compound & symmetry & functional & equilibrium volume predicted by a machine-learned interatomic potential [Å³ per atom] & formation energy from a machine learning potential at its own optimized geometries [eV/atom] & formation energy with respect to competing phases, with relaxations and energies from the same ML interatomic potential [meV atom⁻¹] & expt. \\
\hline
trigonal La2U3O12 (lanthanum uranium oxide) & P-3m1 & the learned potential PET-OMATPES, at its own relaxed structure and not DFT's & 13.64 & -3.449 & 42 & - \\
monoclinic KAg5F4 (potassium silver fluoride) & C2/m & the learned potential PET-MAD, at its own relaxed structure and not DFT's & 16.73 & -1.296 & 40 & - \\
monoclinic Na2MnSO4F2 & P21/m & the learned potential PET-OMATPES, at its own relaxed structure and not DFT's & 12.36 & -2.243 & 21 & - \\
Ni2Ac3W2O12 & Pm & the learned potential PET-OMATPES, at its own relaxed structure and not DFT's & 13.29 & -2.662 & 80 & - \\
hexagonal Ta3Co3SiB2 & P-62m & the learned potential PET-OMATPES, at its own relaxed structure and not DFT's & 11.80 & -0.535 & 84 & - \\
tetragonal TlU2O6 (thallium uranium oxide) & P4/mmm & the learned potential PET-OMATPES, at its own relaxed structure and not DFT's & 16.88 & -2.981 & 47 & - \\
orthorhombic intermetallic Y4Pt3In4 & Pbam & the learned potential PET-MAD, at its own relaxed structure and not DFT's & 22.89 & -0.877 & 181 & - \\
tetragonal Li2BeTiO4 (lithium beryllium titanium oxide) & I-42m & the learned potential PET-MAD, at its own relaxed structure and not DFT's & 9.56 & -2.802 & 113 & - \\
trigonal LiFeO2 (lithium iron oxide) & P3m1 & the learned potential PET-OMATPES, at its own relaxed structure and not DFT's & 9.81 & -1.828 & 34 & LiFeO2 (cubic, Fm-3m): formation enthalpy = -769 kJ/mol (298 K) \\
rhombohedral Ba3FeO4 (barium iron oxide) & R-3c & the learned potential PET-OMATPES, at its own relaxed structure and not DFT's & 18.78 & -2.555 & -30 & - \\
orthorhombic MnRhS3 (manganese rhodium sulfide) & Pna21 & the learned potential PET-OMATPES, at its own relaxed structure and not DFT's & 16.49 & -0.714 & 67 & - \\
hexagonal Ca5Ir9Pb2B2 (calcium iridium lead boride) & P-6m2 & the learned potential PET-MAD, at its own relaxed structure and not DFT's & 17.54 & -0.498 & 76 & - \\
orthorhombic K2Zr2S5 (potassium zirconium sulfide) & Pmm2 & the learned potential PET-MAD, at its own relaxed structure and not DFT's & 27.31 & -1.705 & 65 & - \\
Ba3Y2WO9 & P63/mmc & the learned potential PET-MAD, at its own relaxed structure and not DFT's & 15.81 & -3.227 & 61 & - \\
V4WO13 & Pmm2 & the learned potential PET-OMATPES, at its own relaxed structure and not DFT's & 12.73 & -2.346 & 11 & - \\
trigonal Li2MnO6H6 & P3 & the learned potential PET-OMATPES, at its own relaxed structure and not DFT's & 7.01 & -1.461 & 68 & - \\
orthorhombic MnRh3V2Te3 (manganese rhodium vanadium telluride) & Imm2 & the learned potential PET-OMATPES, at its own relaxed structure and not DFT's & 19.33 & -0.414 & 109 & - \\
orthorhombic intermetallic Co2Pt & Pnma & the learned potential PET-OMATPES, at its own relaxed structure and not DFT's & 12.50 & -0.099 & 44 & - \\
tetragonal U9N8 (uranium nitride) & I4/mmm & the learned potential PET-OMATPES, at its own relaxed structure and not DFT's & 15.10 & -1.406 & 45 & - \\
VFe2BeAs & I4/mmm & the learned potential PET-OMATPES, at its own relaxed structure and not DFT's & 12.11 & -0.208 & 112 & - \\
monoclinic Dy4Bi2O9 (dysprosium bismuth oxide) & C2/m & the learned potential PET-OMat, at its own relaxed structure and not DFT's & 14.82 & -2.759 & 40 & - \\
cubic Co3Ga2Ge2 (cobalt gallium germanide) & Pn-3m & the learned potential PET-OMATPES, at its own relaxed structure and not DFT's & 13.09 & -0.036 & 125 & - \\